Simulation summary

With r2SCAN+D3(BJ)+SOC, we obtain for SrMgPt2Sn (#119) a formation energy of -0.84 eV per atom.